Calculated properties

Q: What does PBEsol give for ZrSiC₂ in P6₃mc?
A: The calculated band gap is 0.6 eV.

Task: estimate the LDA result for HfZrAl₄ in F4̄3m.
Answer: calculated band gap 0.0 eV

Q: What does r2SCAN give for Ba₂LaSbO₆ in Fm3̄m (fixed Ba₂HoSbO₆ cell)?
A: The calculated band gap is 5.1 eV.

Task: estimate the r2SCAN result for LiScNiSi in F4̄3m (under biaxial strain of +2.4% in the (001) plane, other dimensions fixed).
Answer: calculated band gap 0.7 eV

Q: What does HSE06 give for ZnTe in P6₄22?
A: The calculated band gap is 1.3 eV.
Measurements on ZnTe (phase not stated) find a band gap of 2.26 eV (300 K, direct; zincblende and wurtzite not distinguished).

Task: estimate the PBEsol+DMFT result for Ta₅Co in P4/mmm.
Answer: calculated band gap 0.0 eV

Q: What does r2SCAN+SOC give for Ca₂PdCuAl₄ in Amm2?
A: The calculated band gap is 0.0 eV.

Task: estimate the PBEsol result for TiWTaC₃ in Imm2.
Answer: calculated band gap 0.0 eV